| Formula | Theory | Remark | Standard deviation over sites beside voids of the energy as two hydroxyls less that as the whole molecule [eV] |
|---|---|---|---|
| one added water molecule (whole or as two hydroxyls) in amorphous Ga-Zn oxide (Ga:Zn = 5:1) | HSE06 hybrid DFT | a learned potential made the glass; not checked against measurements, and a related check on crystals missed | 0.26 |